Computed values

crystal, symmetry, system, method, remark, result
WTe2, -, "Nb_W in a sheet, 1 in 12", PBEsol, doubtful, substitution energy -1.04 eV
NbSi2C3, R3, "B_C (site 2 of 4), 1 in 12", PBE, -, density of states within about 0.4 eV of the Fermi level 0.260 states/eV per atom
Y3Sc5N8, Pmm2, "neutral N vacancy (site 4 of 6), 32-atom cell", PBEsol, -, mean outward shift of the defect site's first shell of neighbours 0.107 Å; largest shift of a host atom 0.129 Å
Li2TaNbO6 (11-20), R-3, 7.8 Å film, HSE06@PBE, -, ionization potential 8.11 eV